HfPSe (Immm) was studied in r2SCAN meta-GGA (remark: without LO-TO splitting), where its highest phonon wavenumber at q = 0 (without LO–TO splitting) equals 373 cm^-1.